Simulation summary

Crystal	Symmetry	Case	Method	Remark	Result
Zr_Zn at the 180° (21-30) domain wall in wurtzite ZnO	-	an IDB* broken by a kink at every 2.5 cells, which steps forward by shifting these kinks along, carrying one defect of charge +2 on every 89 Å² of wall	r2SCAN+rVV10	-	shortest bond of Zr (at its best place at the wall) 1.98 Å; Bader charge of Zr (at its best place at the wall) 2.58 e; shortest bond of Zr (in its preferred domain) 1.98 Å; Bader charge of Zr (in its preferred domain) 2.53 e
bare monoclinic ZrO2(-111)	-	Si atom (bonded to 4 Cl, and to O of the surface) of intact adsorbed SiCl4, coverage 0.75 per nm²	r2SCAN+rVV10	at best metastable, as a reacted form is lower	shortest bond length Si-Cl 2.12 Å; longest bond length Si-Cl 2.21 Å; bond length Si-O (to the surface) 1.68 Å; height above the adsorbate-free surface's top heavy atom 1.7 Å
uncovered (110) surface of SnO2 with the rutile structure	-	ordered monolayer of the carboxylic acid C3H6O2 (R-COOH → RCOO* + H*, R = ethyl, H* on a surface anion)	optB88-vdW on rev-vdW-DF2 geometries	this kind of calculation missed its lab check; sensitive to the slab's thickness; at one density or more, not every molecule is bonded to the surface; at one density or more, protons moved, so the layer isn't quite the equation's product	packing density with the lowest energy per molecule (out of 2.33, 3.11 and 4.66) 2.33 molecules/nm²
a-HfO2/a-InGaZn4O7 stack	-	Hf atom (bonded to 5 O at 2.03 to 2.22 Å and 1 N at 2.34 Å; bonded to the added N; 0.4 Å into the amorphous HfO2 from the interface) at an O vacancy with added N (charge +1; 0.2 Å into the amorphous HfO2 from the interface) in a stack	r2SCAN ΔSCF on HSE06 geometries	atoms' shifts narrowly missed their lab check; one small model of the interface; the frozen core made Hf's shifts 21% too large in test molecules	core-level Hf 4f binding-energy shift (relative to the same atom without the defect) 0.12 eV
amorphous In-Zn oxide (In:Zn = 1:1)	-	Zn atom (bonded to 4 O at 1.99 to 2.05 Å), defect-free, quenched sample 7	LAK on r2SCAN geometries	such values missed their lab check; a learned potential made the glass	quadrupole coupling C_Q of ⁶⁷Zn -15.8 MHz
surface-fluorinated monoclinic HfO2(-111) (F coverage: 18.3 atoms/nm²)	-	ligand transfer F* + B(OCH3)3 → OCH3* + BF(OCH3)2, which hands OCH3 to a top Hf atom (originally bonded to 5 F and 3 O), surface unit cell of 1.31 nm²	r2SCAN+rVV10	not checked against measurements; other bonds change too; the product has a lower form; the starting site has a lower form; the surface is metastable, as it has a lower form	reaction energy (from the separated reactants to the separated products) 0.09 eV; desorption energy of the gaseous product 0.62 eV
amorphous In-Ga-Zn oxide (In:Ga:Zn = 3:2:1)	-	O atom (bonded to 1 In and 2 Ga at 1.86 to 2.23 Å), defect-free, quenched sample 4	r2SCAN with semicore states	such values missed their lab check; a learned potential made the glass; the sign means little, as η is near 1	quadrupole coupling C_Q of ¹⁷O -4.05 MHz
InGaZnO4	P2/m	Sn on Ga's site next to a vacancy of In, with its cations ordered, on the In site with 6 O neighbours at a mean 2.19 Å, net spin 2 μB at charge 0 and 1 μB at charge -1	DD-r2SCAN	one charge is never the lowest (negative U); the same atoms are lower as another defect; such values missed their lab check	vertical emission energy if radiative (electron capture at charge 0) 1.08 eV; vertical photoionization energy (electron release from charge -1) 3.55 eV; vertical emission energy if radiative (hole capture at charge -1) 0.54 eV; vertical photoionization energy (hole release from charge 0) 3.00 eV